An O atom (bonded to 3 In and 1 Ga; 2.99 Å from the defect) at an O vacancy holding one H (charge -1; as H on metal; the missing O was bonded to 1 In, 1 Ga and 1 Zn; nearest metals Ga at 1.9 Å, Zn at 1.9 Å, In at 2.2 Å, In at 3.5 Å and Ga at 3.5 Å) in amorphous In-Ga-Zn-O (In:Ga:Zn = 2:1:2) was studied in r²SCAN (remark: such values missed their lab check; a learned potential made the glass; it may ionize in a larger cell; metals trap two of the electrons, and in HSE06 such forms are almost never as stable as charge +1), where its quadrupole coupling C_Q of ¹⁷O equals 2.83 MHz and its field-gradient asymmetry η equals 0.69.
The reaction MoF6 → MoF5* + F* at a full inhibitor layer of acetic acid (bound by AcOH → C2H3O2* + ½ H2; 7.4 per nm²) on clean (110) facet of W (1.48 nm² surface unit cell) was studied in r²SCAN+rVV10 (remark: not checked against measurements; a higher saddle may lie on the way; the inhibitors move aside, over an unknown barrier), where its transition-state energy (relative to the separated reactants) equals 1.89 eV and its shift of the transition-state energy by the inhibitor (inhibited less uninhibited surface, each at its best site) equals 5.13 eV.
Within rev-vdW-DF2//r²SCAN+rVV10, chlorotrimethylsilane adsorbed on clean (110) facet of Mo (1.12 nm² surface unit cell) (remark: this method missed its lab check on desorption) is found to have a molecular adsorption energy (negative if bound) of -0.68 eV.
A Zn atom (bonded to 4 O; 2.85 Å from the defect) at an O vacancy (charge 0; the missing O was bonded to 1 In, 1 Ga and 1 Zn; nearest metals In at 1.5 Å, Zn at 1.7 Å, Ga at 2.7 Å, Zn at 2.9 Å and Zn at 3.5 Å) in underdense amorphous InGaZnO<sub>4</sub> of density 4.75 g/cm³ was studied in HSE06 on r²SCAN geometries (remark: such values missed their lab check; a learned potential made the glass; includes a lasting rearrangement of the glass), where its quadrupole coupling C_Q of ⁶⁷Zn equals 22.9 MHz.
an adlayer of Cp on Si-terminated C49-TiSi2(021) (axes a < c < b) (1.36 nm² surface supercell) was studied in rev-vdW-DF2 (remark: not checked against measurements), where its mean formation energy per adsorbate (0.7 per nm², against CH4(g) and H2(g)) equals 5.28 eV, its mean formation energy per adsorbate (1.5 per nm², against CH4(g) and H2(g)) equals 5.30 eV, its mean formation energy per adsorbate (2.2 per nm², against CH4(g) and H2(g)) equals 5.37 eV, its mean formation energy per adsorbate (2.9 per nm², against CH4(g) and H2(g)) equals 5.40 eV, its mean formation energy per adsorbate (4.4 per nm², against CH4(g) and H2(g)) equals 5.64 eV and its mean formation energy per adsorbate (5.2 per nm², against CH4(g) and H2(g)) equals 5.89 eV.
Within B2GP-PLYP-D3(BJ)//ωB97X-D3(BJ), the gas-phase dissociative electron attachment e⁻ + GeMe2Cl → GeMe2 + Cl⁻ (remark: not checked against measurements; a structure keeps a stray imaginary mode) is found to have a thermochemical threshold energy at 0 K of -0.36 eV.
Within HSE06 on r²SCAN geometries, 4H-SiC:Al (P63mc, [Al] = 1.0×10²¹ cm⁻³, 2.08% of Si sites) (dopants: neutral and periodic, site: hexagonal, neighbors: 4 C, lattice: undoped r2SCAN, site symmetry: 3m, SOC: off) (remark: this method missed its lab check; another form is close in energy, and other methods may prefer it) is found to have an optical effective mass of the holes of 1.05 m_e and a unscreened plasma energy of 1.15 eV.
Within CCSD(T)//ωB97X-D3(BJ), gaseous HfClBr3 (name: tribromochlorohafnium) (remark: not checked against measurements) is found to have a vertical ionization energy of 10.95 eV, an adiabatic ionization energy of 10.59 eV, a vertical electron affinity of 0.69 eV, an adiabatic electron affinity of 1.27 eV and an anion vertical detachment energy of 2.16 eV.
Within r²SCAN+rVV10 with PBEsol's Born charges and ε∞, Ba<sub>2</sub>ZrO<sub>4</sub> in the Ruddlesden-Popper structure (stress-free, space group I4/mmm, the ideal Ruddlesden-Popper cell's axes a ≤ b, single domain at 0 K and fixed strain) (remark: not checked against measurements; functionals give different space groups) is found to have a permittivity between fields of ±1 MV/cm (along b) of 40.5, a polarization induced by 1 MV/cm (along b) of 3.49 μC/cm² and an energy density stored at 1 MV/cm (along b) of 1.74 J/cm³.
BaZn<sub>2</sub>Sn<sub>2</sub> (P4/nmm) (r2SCAN lattice parameters and atomic positions) was studied in LAK, where its ballistic conductance per area (across the (001) plane) equals 0.107 ×10¹⁵ S/m², its ballistic conductance per area (across the (100) plane) equals 0.388 ×10¹⁵ S/m², its ballistic conductance per area (across the (110) plane) equals 0.348 ×10¹⁵ S/m², its ballistic conductance per area (across the (101) plane) equals 0.365 ×10¹⁵ S/m² and its ballistic conductance per area (across the (111) plane) equals 0.337 ×10¹⁵ S/m².
cyclo[CH(CH<sub>3</sub>)CH<sub>2</sub>CH<sub>2</sub>CH<sub>2</sub>CH<sub>2</sub>](ads) on HfN(100), Hf/N-terminated was studied in rev-vdW-DF2 (remark: the program warned about an electronic state), where its shortest bond from adsorbate H to surface Hf equals 2.32 Å and its longest C-C bond length within the adsorbate equals 1.55 Å.
the elementary step SiH<sub>2</sub>OC(CH<sub>3</sub>)(CHC(CH<sub>3</sub>)(O))* → SiHOC(CH<sub>3</sub>)(CHC(CH<sub>3</sub>)(O))* + H* over the Co/Si-terminated CoSi<sub>2</sub>(110) slab was studied in RPBE//rev-vdW-DF2 (remark: the top lies below the separated reactants or products), where its activation barrier from the adsorbed reactant equals 0.15 eV.
Within PW6B95-D3(BJ)//ωB97X-D3(BJ), TiF<sub>4</sub> + SiH<sub>2</sub>Cl<sub>2</sub> → TiHF<sub>3</sub> + SiHCl<sub>2</sub>F (gas-phase ligand exchange) (remark: not checked against measurements) is found to have a reaction enthalpy at 298 K of 52.5 kJ/mol.
the Al adatom on Ru<sub>2</sub>Al<sub>3</sub>(103) (Os<sub>2</sub>Al<sub>3</sub> prototype, Al/Ru termination) (bulk-truncated surface, most stable termination) was studied in PBEsol (remark: the same calculation in r2SCAN missed its lab check on pure metals' adatoms; uses lower magnetic states in which it wasn't relaxed), where its migration barrier (along [010]) equals 0.82 eV, its activation energy of diffusion, formation plus migration (along [010], stoichiometric crystal at 300 °C) equals 1.14 eV, its migration barrier (across [010]) equals 2.00 eV and its activation energy of diffusion, formation plus migration (across [010], stoichiometric crystal at 300 °C) equals 2.32 eV.
Within RPBE, Co at the Σ9 (114)[1-10] symmetric tilt grain boundary in fcc Rh (one solute atom per 1.23 nm²) (remark: the same calculation in r2SCAN missed its lab check) is found to have a segregation energy from a substitutional site in bulk Rh (negative if bound) (most stable site) of -0.15 eV.
Hf-substituted Ruddlesden-Popper Sr<sub>3</sub>Ti<sub>2</sub>O<sub>7</sub> (2 Hf on Ti sites per 2 f.u.) (lowest arrangement found, stress-free, space group Cc, the ideal Ruddlesden-Popper cell's axes a ≤ b) was studied in LDA (remark: not checked against measurements), where its lattice constant a equals 3.929 Å, its lattice constant b equals 3.929 Å, its lattice constant c equals 20.501 Å, its volume per formula unit equals 158.21 Å³, its mean bond angle at the anions that join octahedra equals 163.9 degrees and its largest deviation of a cell angle from 90° equals 0.2 degrees.
The Ga–As complex (Ga<sub>Si</sub>–As<sub>Si</sub>) in Si-I (charge 0, atom: Si with 3 Si at 2.35 to 2.36 Å and 1 As at 2.40 Å, 2.4 Å from the defect) was studied in r²SCAN ΔSCF (remark: such values missed their lab check; one k-point can split like atoms by about 0.3 eV; the frozen core may make Si's shifts 10 to 20% too large), where its core-level Si 2p binding-energy shift (relative to the perfect crystal) equals 0.45 eV, its initial-state part of the Si 2p shift (relative to the perfect crystal) equals 0.48 eV and its final-state (screening) part of the Si 2p shift (relative to the perfect crystal) equals -0.03 eV.
YGa<sub>2</sub> (P6/mmm) (r2SCAN lattice parameters and atomic positions) was studied in r²SCAN + Boltzmann transport with a constant mean free path (remark: this method missed its lab check; the lattice has imaginary phonons at 295 K in one or more functionals), where its apparent carrier density from the size of the mean Hall coefficient at 295 K equals 8.65 ×10²² cm⁻³ and its Hall mobility at 295 K per nm of mean free path equals 0.460 cm²/(V s).
gaseous SnCl2(OMe) (name: dichloro(methoxo)tin) was studied in ωB97X-D3(BJ), where its zero-point energy equals 1.195 eV, its lowest harmonic wavenumber equals 66 cm-1 and its highest harmonic wavenumber equals 3126 cm-1.
Within r²SCAN-D4//ωB97X-D3(BJ), the gas-phase dissociative electron attachment e⁻ + BMeF → BF + CH3⁻ (remark: not checked against measurements) is found to have a thermochemical threshold energy at 0 K of 2.49 eV.
the dissociation step c-CH(O)CHCHCHCH(ad) → c-C5H5(ad) + O(ad) on ruthenium (0001) was studied in RPBE//rev-vdW-DF2 (remark: not checked against measurements), where its reaction energy (each species adsorbed separately) equals -1.37 eV.
Within RPBE//rev-vdW-DF2, the reaction TaCp(CO)4(g) + 4 SiH3Cl(g) → TaSi2(s) + 2 SiH2Cl2(g) + 5/2 C2H4(g) + 4 CO(g) + 3/2 H2(g) (remark: this method missed its lab check, putting depositions too far uphill) is found to have an electronic reaction energy of 1.46 eV, a reaction free energy with each gas at 1 bar (200 °C) of -1.86 eV, a reaction free energy with each gas at 1 bar (300 °C) of -2.55 eV and a reaction free energy with each gas at 1 bar (400 °C) of -3.23 eV.
the gas-phase reaction iPr-dad → CH3CH(CH3)NCHCHNCHCH3 + CH3 (iPr-dad: 1,4-diisopropyl-1,4-diazabutadiene) was studied in r²SCAN+rVV10//PBE0-D3(BJ), where its reaction enthalpy at 298 K equals 248.7 kJ/mol.
Within PBE0-D3(BJ)/SMD//B3LYP-D4, Si–Si bond scission by aqueous HF<sub>2</sub>⁻ in Si(GeH<sub>3</sub>)(SiH<sub>3</sub>)(OH)-SiH<sub>3</sub> (SiGe cluster model) (3 additional explicit waters, etchant concentration 1 mol/L, associative mechanism, alternative to the lowest-energy path located) (remark: this method missed its lab check) is found to have a Gibbs energy barrier at 25 °C (largest rise from the reactants or any minimum reached first) of 88.3 kJ/mol.